Calculated properties

[r2SCAN ΔSCF on r2SCAN+rVV10 geometries] gaseous pentakis(dimethylamido)niobium (Nb(NMe2)5), Nb atom (bonded to 5 N), isolated gas-phase molecule (remark: its lab check passed, but lacked some of these elements; its calibration, in a metal, may not carry over; less sure for a transition metal in a compound): core-level Nb 3d5/2 binding energy (from the vacuum level, calibrated to one measured line) = 210.15 eV